r2SCAN meta-GGA run on Cs2GeP4O13 (P-1) finished: highest polar LO phonon frequency = 1327 cm^-1
HSE06 + SOC run on SrCaTeSe (R3m), holes finished: Seebeck coefficient at 300 K and a carrier concentration of 1e+18 cm⁻³ = 389 μV K⁻¹, Seebeck coefficient at 300 K and a carrier concentration of 1e+19 cm⁻³ = 202 μV K⁻¹, Seebeck coefficient at 300 K and a carrier concentration of 1e+20 cm⁻³ = 76 μV K⁻¹, Seebeck coefficient at 300 K and a carrier concentration of 1e+21 cm⁻³ = 30 μV K⁻¹
r2SCAN+U and HSE06 run on CaFeVP₄O₁₄ (#1) (remark: signs depend on the cell's orientation) finished: d21 = 0.2 pC/N, d22 = 1.2 pC/N, d23 = 0.3 pC/N, d24 = -4.4 pC/N, d25 = -0.1 pC/N, d26 = -3.0 pC/N
r2SCAN + SOC run on LaAgOTe (P4/nmm), holes finished: maximum S²σ/τ at 300 K = 3.6 ×10¹⁰ W/(m K² s), maximum S²σ/τ at 600 K = 13 ×10¹⁰ W/(m K² s), maximum S²σ/τ at 900 K = 24 ×10¹⁰ W/(m K² s)